We ran HSE06 hybrid DFT on Ca3Lu2Ta2Mo3O20 (C2/c) and found that its theoretical energy band gap is 4.8 eV. When Ta8WRe3Au12 (P4/mmm) is calculated with r2SCAN meta-GGA, the theoretical energy band gap is 0.0 eV. When Sr4La4Al7ReO24 (P-43m) is calculated with r2SCAN meta-GGA, the theoretical energy band gap is 1.1 eV. We ran HSE06 hybrid DFT on Sr3Ru2Sb4O18 (P-31m) and found that its theoretical energy band gap is 2.5 eV. We ran HSE06 hybrid DFT on CuBe18BSe20 (P2) and found that its theoretical energy band gap is 1.8 eV. When Rb3KGa4O8 (P2_1/c) is calculated with HSE06 hybrid DFT, the theoretical energy band gap is 5.0 eV. We ran r2SCAN+rVV10 on GeOsS (Pmn21) and found that its theoretical energy band gap is 0.5 eV. When Cs2Hg2ZnSnSb4 (C222) is calculated with HSE06 hybrid DFT, the theoretical energy band gap is 0.6 eV.